DFT results

Mg2Pt3Al (Cmmm), Cu substituting for Mg (site 3 of 3), 1 in 12
functional: DFT (r2SCAN)
density of states within about 0.4 eV of the Fermi level: 0.208 states/eV per atom